DFT results

* amorphous InGaZnO_x (In/Ga/Zn molar ratio 1/1/2), O atom (bonded to 2 In and 2 Zn; 2.90 Å from the defect) at an O vacancy holding one H (charge +1; as H on metal; the missing O was bonded to 2 In and 2 Zn; nearest metals Zn at 1.7 Å, In at 2.2 Å, In at 2.5 Å, Zn at 2.7 Å and Ga at 3.2 Å): HSE06 on r²SCAN geometries (remark: such values missed their lab check; a learned potential made the glass) quadrupole coupling C_Q of ¹⁷O 2.57 MHz
* amorphous In-Ga-Zn oxide (In:Ga:Zn = 2:3:1), O atom (bonded to 1 In and 2 Ga at 1.82 to 2.18 Å), defect-free, quenched sample 6: r²SCAN (remark: such values missed their lab check; a learned potential made the glass) quadrupole coupling C_Q of ¹⁷O 3.74 MHz, field-gradient asymmetry η 0.42
* amorphous InGaZnO_x (In/Ga/Zn molar ratio 1/3/6), O atom (bonded to 1 Ga and 2 Zn at 1.80 to 1.92 Å), non-defective cell, melt-quench realization 6: HSE06 on r²SCAN geometries (remark: such values missed their lab check; a learned potential made the glass) quadrupole coupling C_Q of ¹⁷O 5.34 MHz
* amorphous GaZnO_x (Ga/Zn = 1/5), O atom (bonded to 2 Ga and 1 Zn; 2.87 Å from the defect) at an O vacancy (charge +2; the missing O was bonded to 1 Ga and 2 Zn; nearest metals Zn at 2.2 Å, Zn at 2.3 Å, Ga at 2.7 Å, Ga at 3.1 Å and Zn at 3.3 Å): r²SCAN (remark: such values missed their lab check; a learned potential made the glass; includes a lasting rearrangement of the glass) quadrupole coupling C_Q of ¹⁷O 4.79 MHz, field-gradient asymmetry η 0.61
* amorphous In-Zn oxide (In:Zn = 2:1), O atom (bonded to 2 In and 1 Zn; 3.69 Å from the defect) at an O vacancy (charge 0; the missing O was bonded to 3 In; nearest metals In at 1.6 Å, In at 2.0 Å, In at 2.1 Å, Zn at 3.6 Å and Zn at 3.6 Å): HSE06 on r²SCAN geometries (remark: such values missed their lab check; a learned potential made the glass) quadrupole coupling C_Q of ¹⁷O 3.30 MHz
* amorphous InGaZnO4 of low density (5.53 g/cm³), O atom (bonded to 1 In and 2 Ga; 3.13 Å from the defect) at an O vacancy holding two H (charge 0; as two H on metals; the missing O was bonded to 3 In and 1 Ga; nearest metals Ga at 1.9 Å, In at 2.3 Å, In at 2.4 Å, In at 2.8 Å and Zn at 3.3 Å): LAK on r²SCAN geometries (remark: such values missed their lab check; a learned potential made the glass; includes a lasting rearrangement of the glass) quadrupole coupling C_Q of ¹⁷O 3.87 MHz
* amorphous InGaZnO_x (In/Ga/Zn molar ratio 3/2/1), O atom (bonded to 2 In, 1 Ga and 1 Zn at 1.87 to 2.21 Å), non-defective cell, melt-quench realization 3: HSE06 on r²SCAN geometries (remark: such values missed their lab check; a learned potential made the glass; the sign means little, as η is near 1) quadrupole coupling C_Q of ¹⁷O -2.93 MHz
* amorphous In-Ga-Zn oxide (In:Ga:Zn = 1:4:1), O atom (bonded to 1 In, 1 Ga and 1 Zn; 2.55 Å from the defect) at interstitial H (charge +1; as a hydroxyl; nearest metals Ga at 2.3 Å, Zn at 2.4 Å, Zn at 2.4 Å, Ga at 2.7 Å and Ga at 3.0 Å): r²SCAN (remark: such values missed their lab check; a learned potential made the glass) quadrupole coupling C_Q of ¹⁷O 5.51 MHz, field-gradient asymmetry η 0.73
* amorphous InGaO_x (In/Ga = 2/1), O atom (bonded to 1 In and 2 Ga; 2.82 Å from the defect) at an O vacancy holding one H (charge +1; as H on metal; the missing O was bonded to 2 In and 1 Ga; nearest metals Ga at 1.9 Å, In at 2.3 Å, In at 2.6 Å, In at 3.2 Å and In at 3.4 Å): HSE06 on r²SCAN geometries (remark: such values missed their lab check; a learned potential made the glass) quadrupole coupling C_Q of ¹⁷O 4.43 MHz
* amorphous InGaZnO_x (In/Ga/Zn molar ratio 2/1/1), O atom (bonded to 3 In and 1 Zn at 2.05 to 2.19 Å), non-defective cell, melt-quench realization 8: r²SCAN (remark: such values missed their lab check; a learned potential made the glass) quadrupole coupling C_Q of ¹⁷O 2.88 MHz, field-gradient asymmetry η 0.17
* amorphous InGaZnO_x (In/Ga/Zn molar ratio 2/2/1), O atom (bonded to 1 In and 2 Ga; 2.73 Å from the defect) at interstitial H (charge -1; as a hydroxyl; nearest metals In at 2.6 Å, Ga at 2.7 Å, In at 2.8 Å, Ga at 2.8 Å and In at 2.8 Å): HSE06 on r²SCAN geometries (remark: such values missed their lab check; a learned potential made the glass; metals trap two of the electrons, and in HSE06 such forms are almost never as stable as charge +1; includes a lasting rearrangement of the glass) quadrupole coupling C_Q of ¹⁷O 5.81 MHz
* amorphous In-Ga oxide (In:Ga = 3:1), O atom (bonded to 3 In and 1 Ga at 2.03 to 2.40 Å), defect-free, quenched sample 5: HSE06 on r²SCAN geometries (remark: such values missed their lab check; a learned potential made the glass) quadrupole coupling C_Q of ¹⁷O -3.16 MHz
* amorphous InGaO_x (In/Ga = 1/2), O atom (bonded to 1 In and 2 Ga at 1.91 to 2.11 Å), non-defective cell, melt-quench realization 7: r²SCAN (remark: such values missed their lab check; a learned potential made the glass) quadrupole coupling C_Q of ¹⁷O 4.44 MHz, field-gradient asymmetry η 0.72
* amorphous InZnO_x (In/Zn = 1/1), O atom (bonded to 3 In and 1 Zn at 1.97 to 2.28 Å), non-defective cell, melt-quench realization 6: HSE06 on r²SCAN geometries (remark: such values missed their lab check; a learned potential made the glass) quadrupole coupling C_Q of ¹⁷O -2.81 MHz
* amorphous InGaZnO_x (In/Ga/Zn molar ratio 1/2/1), O atom (bonded to 2 Ga and 1 Zn; to 2 Ga without the defect; 3.16 Å from the defect) at interstitial H (charge -1; as H on metal; nearest metals Ga at 1.5 Å, Zn at 2.3 Å, Ga at 3.1 Å, Ga at 3.2 Å and Ga at 3.2 Å): HSE06 on r²SCAN geometries (remark: such values missed their lab check; a learned potential made the glass; usually not the lowest form at this charge) quadrupole coupling C_Q of ¹⁷O -5.17 MHz
* amorphous InGaZnO_x (In/Ga/Zn molar ratio 10/1/1), O atom (bonded to 2 In and 1 Ga; 3.66 Å from the defect) at an O vacancy holding one H (charge -1; as H on metal; the missing O was bonded to 4 In; nearest metals In at 2.0 Å, In at 2.5 Å, In at 2.5 Å, Ga at 2.7 Å and In at 3.2 Å): HSE06 on r²SCAN geometries (remark: such values missed their lab check; a learned potential made the glass; it may ionize in a larger cell; metals trap two of the electrons, and in HSE06 such forms are almost never as stable as charge +1; includes a lasting rearrangement of the glass) quadrupole coupling C_Q of ¹⁷O 4.77 MHz